Computed values

With optB88-vdW//rev-vdW-DF2, we obtain for cleavage of hydrogen from surface-bound PH₂, with PH and H both staying adsorbed, on CoSi₂(111) terminated by silicon (remark: not checked against measurements) a ΔE of reaction with adsorbates at infinite separation of -0.18 eV.
Calculations on a C atom (in C2H7NSi; bonded to 3 H and N; one of 2 alike) of the adsorbed product of the step O-H* + O-SiH(NMe2)2* → (O)2SiH(NMe2)* + HNMe2 (earlier: SiH(NMe2)3 binds at O-H and loses NMe2 as HNMe2) on amorphous SiO2 with 4.1 OH per nm² (coverage 0.69 per nm²) with PBEsol ΔSCF on r2SCAN+rVV10 geometries (remark: not checked against measurements; one small patch, and a learned potential made the glass; the surface is metastable, as it has a lower form; the product may have lower forms) yield a C 1s core-level shift (CLS) referenced to C with 3 H and one N as bonded neighbors in the free tris(dimethylamino)silane (3DMAS) molecule of 0.29 eV.
With RPBE//rev-vdW-DF2, we obtain for the reaction HI* + O* → OH* + I* on Si-terminated PtSi(011) (axes b < a < c) (remark: not checked against measurements; the surface itself rearranges) a ΔE of reaction with adsorbates at infinite separation of -2.47 eV.
Calculations on dissociative electron capture by gaseous GeF₂Br to give GeF₂⁻ and atomic bromine with r2SCAN-D4//ωB97X-D3(BJ) (remark: not checked against measurements) yield a reaction threshold energy from thermochemistry at 0 K of 0.49 eV.